Q: What does r2SCAN on HSE06 geometries give for a Mg–S defect pair (Mg_Hf–S_O) in m-HfO₂ (charge +1, spin 1/2, on the O site with 3 Hf at a mean 2.08 Å, about C1 symmetry, nucleus: O with 3 Hf at 2.07 to 2.13 Å and 1 S at 2.36 Å, 2.36 Å from the atom with the most spin) (remark: this charge is never the stable one)?
A: The ¹⁷O nuclear quadrupole coupling e²Qq/h is -1.57 MHz and the local spin population from Voronoi analysis is 0.062 electrons.

Task: estimate the r2SCAN on HSE06 geometries result for Hf on Zr's site next to N on O's site in monoclinic ZrO2 [P21/c] (charge 0, spin 1/2, on the O site with 3 Zr at a mean 2.09 Å, about C1 symmetry, nucleus: O with 3 Zr at 2.05 to 2.15 Å, 2.83 Å from the atom with the most spin) (remark: this charge is never the stable one; the sign means little, as η is near 1).
Answer: ¹⁷O nuclear quadrupole coupling e²Qq/h -0.37 MHz